DFT results

With LDA, we obtain for AgSb2Au in Cmmm (at 4.5 GPa) a unit cell dimension a of 3.052 Å, a cell length b of 5.473 Å, a length of lattice vector c of 9.816 Å, a mass per unit volume of 11.11 g/cc, an average nearest-neighbor distance ⟨dNN⟩ of 2.886 Å and a minimum first-shell distance around Au of 2.883 Å.
Calculations on ordered Hf0.25Zr0.75Se2 in Cmmm with LDA yield a density of states within about 0.4 eV of the Fermi energy of 0.693 states/eV per atom.
With r2SCAN, we obtain for InGaSbCl in P3m1 a density of states within about 0.2 eV of the Fermi energy of 0.257 states/eV per atom.
With PET-OMat-S (machine-learned potential), we obtain for Cd2ZnSeTe2 in Imm2 a lowest zone-centre optic mode frequency (negative when imaginary) of 35.51 cm^-1.